First-principles data

transition-state theory on rev-vdW-DF2//r²SCAN+rVV10 predicts that the reaction toluidine → C7H8N* + H* (by N-H scission, opening one of the surface's Si-N bonds; toluidine = p-toluidine) on amorphous Si3N4 with 4.3 NH2 and 4.3 NH per nm² (1.16 nm² cell, gas at 10 Pa) (remark: this method missed its lab check on sticking probabilities; its edge-sharing tetrahedra may be unusually reactive; one patch of a glass that a learned potential made; the slab has a lower form) has an Arrhenius activation energy of the reaction from the adsorbed state at 250 °C of 1.46 eV, a log10 of the surface reaction rate constant relative to the adsorbed state, k in s⁻¹, T = 250 °C of -2.1, a log10(k_rev/s⁻¹) at 250 °C of -4.7 and a lg of the reactive collision probability at the surface at 250 °C of -13.2.
r²SCAN+rVV10 gives the etch step (*Si)(*SiH)2SiCl + HCl(g) → (*Si)(*SiH)SiCl2 + *SiH2 (HCl breaking the Si-Si chain bond) on Si(110), with one H on each top Si atom (1.25 nm² cell) (remark: not checked against measurements) an E_ads = E(surface + reactant) − E(surface) − E(reactant) of -0.20 eV and a relative energy of the product (separated reactants = 0) of 0.86 eV.
DD-PBE0 + transition-state theory with r²SCAN prefactors gives interstitial H2 in amorphous In-Ga-O (In:Ga = 1:2) (averaged over sites neighbouring voids) (remark: a learned potential made the glass; not checked against measurements) a log10 rate of the lowest-barrier H2 diffusion hop, in s⁻¹, charge state 0, T = 100 °C of -1.8, a log10 rate of the lowest-barrier H2 diffusion hop, in s⁻¹, charge state 0, T = 250 °C of 2.3 and a log10 rate of the lowest-barrier H2 diffusion hop, in s⁻¹, charge state 0, T = 400 °C of 4.5.
DD-r²SCAN predicts that H at an interstitial site (H_i) in monoclinic ZrO2 [P21/c, no. 14] (M_tot = 1 μ_B at q = 0, M_tot = 0 μ_B at q = -1, metastable state at q = 0) (remark: one charge is never the lowest (negative U); the host also self-traps holes; such values missed their lab check) has a vertical emission energy for recombination of a valence band hole with the defect in charge state -1 of 1.33 eV and a vertical absorption energy for exciting a valence band electron to the defect at charge 0 of 4.99 eV.
HSE06 on r²SCAN+rVV10 geometries gives an isolated slab with 6 metal-atom layers built from bulk P42/nmc Hf0.5Zr0.5O2 in the (001) orientation (Miller indices referred to a 3.6 × 3.6 × 5.2 Å cell, alternating Hf and Zr planes, 2×1 supercell, clean surfaces) (remark: not checked against measurements; it may have no barrier to the lower form; only metastable) a γ_surf (mean of both faces) of 1.3 J/m², an energy difference E − E_m (m: bulk monoclinic P21/c phase) of 470.5 meV per cation and an unsigned vacuum potential jump ΔV_vac between opposite faces of 0.00 eV.
optB88-vdW//rev-vdW-DF2 gives the elementary step CHC* → CH* + C* on NiSi(111) with mixed Ni/Si termination (remark: not checked against measurements; the surface itself rearranges) a ΔE_rxn (species adsorbed separately) of -0.10 eV.
PBEsol on r²SCAN geometries predicts that vacancy-assisted Mn migration in Al2 Cu1 [I4/mcm, no. 140] (at an Al lattice site with a paired Al vacancy, rich limits bounded by the pure elements or by spontaneously forming vacancies, no competing compounds included) (remark: the same calculation in r2SCAN missed its lab check; an upper bound; diffusion in real samples may be far faster) has a diffusion activation energy at the equilibrium vacancy concentration under Cu-rich conditions of 1.86 eV and a diffusion activation energy at the equilibrium vacancy concentration under Al-rich conditions of 2.12 eV.
PBE0-D3(BJ) predicts that the gas-phase reaction Al(CH3CH(CH3)O)Cl2 → AlHCl2 + CH3C(CH3)O has an absolute value of the TS imaginary frequency of 366 cm-1, a TS C···H distance (bond cleavage) of 1.954 Å, a TS Al···O distance (bond cleavage) of 1.845 Å and an Al···H distance in the TS geometry (bond making) of 1.643 Å.